Computed values

BaPbHf2O6 in P4/mmm | revPBE (remark: doubtful) | directionally averaged hole effective mass (harmonic mean) 1.791 mₑ
Al4N3F3 in C2 | PBEsol | directionally averaged hole effective mass (harmonic mean) 1.845 mₑ | Hill shear modulus 94.37 GPa | polycrystalline Young's modulus (Hill) 237.2 GPa | Poisson's ratio (Voigt–Reuss–Hill average) 0.257 | longitudinal wave velocity of the polycrystalline aggregate 9.040 km/s
ordered Sn2.5Ge0.5N4 in Pm | PBEsol (remark: doubtful: the gap is so narrow that the bands may be inverted) | directionally averaged hole effective mass (harmonic mean) 2.140 mₑ
SnTiSiO6 in P1 | LAK (remark: doubtful) | directionally averaged hole effective mass (harmonic mean) 3.949 mₑ
ordered InSe0.5S0.5 in Pmn21 | r²SCAN+D3(BJ)-ATM | directionally averaged hole effective mass (harmonic mean) 0.448 mₑ | Hill shear modulus 19.80 GPa | polycrystalline Young's modulus (Hill) 48.65 GPa | highest zone-center phonon frequency of the computed cell 314.0 1/cm | Poisson's ratio (Voigt–Reuss–Hill average) 0.228 | longitudinal wave velocity of the polycrystalline aggregate 3.185 km/s
ordered Ba0.75Sr0.25SnO3 in P-42m | PBEsol (remark: doubtful) | directionally averaged hole effective mass (harmonic mean) 1.271 mₑ
ordered Ba0.5Sr0.5Zr0.5Ti0.5O3 in I-4 | PBEsol (remark: doubtful) | directionally averaged hole effective mass (harmonic mean) 1.383 mₑ
W3MoS5TeSe2 in Pm | PBE | directionally averaged hole effective mass (harmonic mean) 0.928 mₑ
Bi1 S3 Sb1 in C2/m, free-standing 2D crystal, number of layers: 2 | r²SCAN+D3(BJ) | directionally averaged hole effective mass (harmonic mean) 2.365 mₑ
ZnAl2Se4 in C2 | r²SCAN (remark: doubtful) | directionally averaged hole effective mass (harmonic mean) 0.542 mₑ
Lu3AlO6 in Cm | PBEsol (remark: doubtful) | directionally averaged hole effective mass (harmonic mean) 1.201 mₑ
La1 Nb1 O8 Sc1 Ta1 in I-4 | PBE (remark: doubtful) | directionally averaged hole effective mass (harmonic mean) 1.789 mₑ
vacancy-ordered double perovskite Rb2PdCl6 in Fm-3m | PBEsol (remark: doubtful) | directionally averaged hole effective mass (harmonic mean) 1.487 mₑ
ordered Cs0.5K0.5MgF3 in Fm-3m | vdW-DF-C09 | directionally averaged hole effective mass (harmonic mean) 1.176 mₑ | Hill shear modulus 51.13 GPa | polycrystalline Young's modulus (Hill) 125.8 GPa | highest zone-center phonon frequency of the computed cell 456.7 1/cm | energy relative to the composition-weighted average of KMgF3 and CsMgF3 in their Pm-3m forms 14.12 meV atom⁻¹ | Poisson's ratio (Voigt–Reuss–Hill average) 0.230
Al12 As8 P1 Sb3 in Cm | LDA | directionally averaged hole effective mass (harmonic mean) 0.218 mₑ
ordered Mo0.25W0.75Se0.5Te1.5 in Pmm2 | GLLB-SC | directionally averaged hole effective mass (harmonic mean) 0.568 mₑ